Computed values

According to our DFT code (r2SCAN), phosphorus-doped CdTe with a dopant concentration of 10^16.65 cm⁻³, grown at 800 °C with anion share 0.2 and a hydrogen partial pressure of 10^0 bar (remark: in holes, at the solubility limit) has a log₁₀ of the upper limit on doping in cm⁻³ of 19.59.

At the VASP (PBEsol) level, Ge_(1−x)Si_x (x = 10%) doped with 10^19.55 cm⁻³ Ga and grown at 650 °C (remark: in holes, at the solubility limit) shows a log₁₀ of the upper limit on doping in cm⁻³ of 20.77.

At the VASP (PBEsol with hybrid band edges) level, GaP:Zn (N_Zn = 10^16.72 cm⁻³, T_growth = 850 °C, anion share = 0.48) (remark: in holes, at the solubility limit) shows a log₁₀ of the upper limit on doping in cm⁻³ of 19.13.

At the DFT code (r2SCAN) level, silver-doped SnS with a dopant concentration of 10^19.7 cm⁻³, annealed at 350 °C after growth at 500 °C, an anion share of 1 and a hydrogen partial pressure of 10^−4 bar (remark: hydrogen from H2 or its compound with the anion, whichever gives it the lower chemical potential; in holes, at the solubility limit) shows a log₁₀ of the upper limit on doping in cm⁻³ of 20.09.